r²SCAN gives the (2-1-13) surface of Fe₈Al [#148] an E_vac − E_F of 4.77 eV.

r²SCAN gives the (2 2 1) surface of Ta₄GaSi [#124] an E_vac − E_F of 4.20 eV.

r2SCAN+rVV10 gives Pb₂SeBr₂ [#164] a computed E_g of 1.70 eV.

r2SCAN+rVV10 gives CrTe5 [P2/m] an exfoliation energy normalised by in-plane area of 23.35 meV/Å^2.

r²SCAN predicts that the (0 1 0) surface of α-SnWO₄ (remark: may be polar) has a γ_surf of 1.81 J m⁻².

r²SCAN gives CaMnFeGe₂ [#129] a density of 5.47 g/cm^3, a decomposition energy ΔE_d (compound minus competing phases) of 35 meV atom⁻¹, a cohesive energy per atom of 3.95 eV atom⁻¹ and a total density of states (TDOS) at E_F of 0.36 per eV per atom.

HSE06 gives CaYAlO₄ [#107] a computed E_g of 5.14 eV.

r²SCAN gives the (1 0 0) surface of Y₂Pd₄Zn₃ [#64] a γ_surf of 1.42 J m⁻².

r2SCAN+U predicts that CrSbF₁₀ [#14] has an E_f of -2.38 eV atom⁻¹.

r²SCAN predicts that B in an interstitial position in GaZr₄N₃ [#194] has a single-atom boron binding energy in the host of -0.33 eV, a ΔV on adding one B atom of -2.2 Å³ and a change in the cell's net magnetic moment due to a single boron interstitial of 0.00 Bohr magnetons.

time-dependent r2SCAN predicts that palladosilicide (Pd₂Si) has a main peak position of the TDDFT energy-loss function of 23.5 eV.

r²SCAN gives Sc₂Mg₂Ru [#139] a V/N of 20.6 A^3/atom.

r2SCAN+rVV10 gives the (0 0 1) surface of CrSeCl [#59] a γ_surf of 0.14 J m⁻².

r2SCAN+rVV10 predicts that the (2 2 -1) surface of P₄O₈ [#15] has a γ_surf of 0.18 J m⁻².

LDA gives YAl₃N₄ [#8] an E_f of -1.52 eV atom⁻¹.

r²SCAN predicts that H in an interstitial position in Ta₃Ga₂N [#213] has a single-atom hydrogen binding energy in the host of -1.10 eV, a ΔV on adding one H atom of 3.4 Å³ and a change in the cell's net magnetic moment due to a single hydrogen interstitial of 0.00 Bohr magnetons.